Task: estimate the GGA-PBEsol result for a neutral Si vacancy (next to 4 Mo, 1 Nb and 5 Si) in NbWMo2Si8 (space group P4/mmm) (48-atom cell, from the pure elements).
Answer: formation energy 3.23 eV

Task: estimate the DFT-LDA result for MgAuZn$_{2}$ (space group I4/mmm, no. 139).
Answer: density of electronic states g(E) within roughly 0.2 eV on either side of the Fermi level 0.218 states/eV per atom and average electron speed at the Fermi level 10.55 10⁵ m/s

Task: estimate the rev-vdW-DF2 result for the point defect Se$_{Br}$ in BeBr$_{2}$ (space group Ibam, no. 72) (5% Se).
Answer: calculated largest eigenvalue gap in the neighborhood of the Fermi level 3.913 eV and calculated energy gap between occupied and unoccupied states 0.839 eV

Task: estimate the r2SCAN+D3(BJ)-ATM result for La$_{2}$Pt$_{2}$Au (space group P4/mbm, no. 127) (remark: doubtful: it includes the strain energy of another functional's geometry).
Answer: formation enthalpy -1.13 eV/atom

Q: What does HSE06 hybrid DFT give for B substituting for Zn in wurtzite ZnSe (space group P63mc) (1 in 18)?
A: The calculated largest eigenvalue gap in the neighborhood of the Fermi level is 2.279 eV and the calculated energy gap between occupied and unoccupied states is 0.000 eV.
When undoped ZnSe (wurtzite, P63mc) is measured, the band gap is 2.8 eV (300 K, direct).

Q: What does HSE06 hybrid DFT give for the neutral point defect v$_{Pd}$ (6-fold site) in Ca$_{2}$Pd$_{3}$Sb$_{2}$ (space group C2/m, no. 12) (28-atom cell)?
A: The density of electronic states g(E) within roughly 0.4 eV on either side of the Fermi level is 0.333 states/eV per atom.

Task: estimate the WC result for MgCdZr$_{6}$ (space group Cmmm, no. 65).
Answer: density of electronic states g(E) within roughly 0.4 eV on either side of the Fermi level 1.016 states/eV per atom

Task: estimate the RS-DDH result for CsRbCa$_{2}$Bi$_{2}$ (space group P4mm, no. 99).
Answer: calculated largest eigenvalue gap in the neighborhood of the Fermi level 1.789 eV and calculated energy gap between occupied and unoccupied states 1.789 eV

Q: What does r2SCAN meta-GGA give for AuNiSb (space group F$\bar{4}$3m, no. 216)?
A: The lattice parameter a is 6.032 angstrom, the density is 11.42 g/cm3, the average distance from each atom to its closest neighbor is 2.612 angstrom and the minimum nearest-neighbour distance is 2.612 angstrom.

Task: estimate the rev-vdW-DF2 result for a 2D form of Sn$_{4}$Ge$_{4}$Se$_{5}$Te$_{3}$ (space group Pm, no. 6) (2 layers) (remark: doubtful).
Answer: valence band maximum below the vacuum level 4.42 eV

Q: What does mBEEF give for Y$_{3}$Au$_{2}$Ga (space group P4/mmm, no. 123)?
A: The volume is 23.0 Å³/atom.

Task: estimate the r2SCAN meta-GGA result for the neutral point defect Y$_{Mg}$ (site 2 of 2) in Mg$_{6}$YTi (space group P4/mmm, no. 123) (32-atom cell).
Answer: density of electronic states g(E) within roughly 0.4 eV on either side of the Fermi level 0.635 states/eV per atom, spin polarisation near the Fermi level -1.94 %, total magnetic moment per cell 9.287 Bohr magnetons and maximum site-projected spin moment 1.725 Bohr magnetons

Task: estimate the HSE06 hybrid DFT result for TiTa$_{2}$Nb$_{6}$ (space group C2/m, no. 12).
Answer: density of electronic states g(E) within roughly 0.4 eV on either side of the Fermi level 1.123 states/eV per atom

Task: estimate the GGA-PBEsol result for the (1 1 0) Ag$_{2}$Al surface (space group C2/c, no. 15) (8.2 Å film) (remark: doubtful: this method may have relaxed the cell to another structure than the given one).
Answer: γ$_{surf}$ 1.25 J/m²

Q: What does HISS give for the (1 0 0) K$_{2}$PdS$_{2}$ surface (space group Immm, no. 71) (10.8 Å film)?
A: The valence band maximum below the vacuum level is 3.07 eV.

Q: What does r2SCAN+D4 give for a 2D form of InGa$_{3}$TeSe$_{3}$ (space group Cm, no. 8) (2 layers)?
A: The m$_{e}$* is 0.16 m₀.